{"compound": "tetragonal Pt6ZnIn", "space_group": "P4/mmm", "method": "r²SCAN", "imaginary part of the dielectric constant due to interband transitions at 3 eV": 14, "imaginary part of the dielectric constant due to interband transitions at 5 eV": 6.1}
{"compound": "tetragonal Ti4MoFe3", "space_group": "P4/mmm", "method": "r²SCAN", "imaginary part of the dielectric constant due to interband transitions at 3 eV": 29, "imaginary part of the dielectric constant due to interband transitions at 5 eV": 11}
{"compound": "hexagonal ZrPtSn", "space_group": "P63mc", "method": "r²SCAN", "imaginary part of the dielectric constant due to interband transitions at 0.5 eV": 0.22, "imaginary part of the dielectric constant due to interband transitions at 0.75 eV": 3.6, "imaginary part of the dielectric constant due to interband transitions at 1 eV": 22, "imaginary part of the dielectric constant due to interband transitions at 1.25 eV": 23, "imaginary part of the dielectric constant due to interband transitions at 1.5 eV": 17, "imaginary part of the dielectric constant due to interband transitions at 2 eV": 23}
{"compound": "Ba2Pd4AuGe3", "space_group": "P-4m2", "method": "r²SCAN", "imaginary part of the dielectric constant due to interband transitions at 3 eV": 9.0, "imaginary part of the dielectric constant due to interband transitions at 5 eV": 6.5}
{"compound": "cubic TiCo4In", "space_group": "F-43m", "method": "r²SCAN", "imaginary part of the dielectric constant due to interband transitions at 0.5 eV": 64, "imaginary part of the dielectric constant due to interband transitions at 0.75 eV": 47, "imaginary part of the dielectric constant due to interband transitions at 1 eV": 52, "imaginary part of the dielectric constant due to interband transitions at 1.25 eV": 52, "imaginary part of the dielectric constant due to interband transitions at 1.5 eV": 34, "imaginary part of the dielectric constant due to interband transitions at 2 eV": 26}
{"compound": "orthorhombic Sr3Pt2Bi3", "space_group": "Cmcm", "method": "r2SCAN+rVV10", "imaginary part of the dielectric constant due to interband transitions at 0.5 eV": 29, "imaginary part of the dielectric constant due to interband transitions at 0.75 eV": 19, "imaginary part of the dielectric constant due to interband transitions at 1 eV": 15, "imaginary part of the dielectric constant due to interband transitions at 1.25 eV": 13, "imaginary part of the dielectric constant due to interband transitions at 1.5 eV": 13, "imaginary part of the dielectric constant due to interband transitions at 2 eV": 13}
{"compound": "hexagonal Sr5Al5Ge", "space_group": "P-6m2", "method": "r²SCAN", "imaginary part of the dielectric constant due to interband transitions at 3 eV": 12, "imaginary part of the dielectric constant due to interband transitions at 5 eV": 4.9}
{"compound": "Zr2Ni2In", "space_group": "P4/mbm", "method": "r²SCAN", "imaginary part of the dielectric constant due to interband transitions at 3 eV": 19, "imaginary part of the dielectric constant due to interband transitions at 5 eV": 9.8}